First-principles data

HISS gives La$_4$AsPSe$_2$ in C2 (remark: doubtful: it includes the strain energy of another functional's geometry) a La$_2$AsSe–La$_2$PSe mixing energy (C2/c endmembers as reference) of 1.917 meV atom⁻¹.